[rev-vdW-DF2] low-cristobalite SiO₂(101) (single-silanol coverage: 4.9 nm⁻²), band of the symmetric Mo-Cl stretch of Cl bonded to Mo (one mode per cell) at the reacting site before the step O-MoCl4* + SiH4 → O-MoHCl3* + SiH3Cl (earlier: MoCl5 binds at O-H and loses Cl as HCl), computational cell 1.6 nm² in area: mean bond length ⟨r⟩ of the stretching bonds = 2.262 Å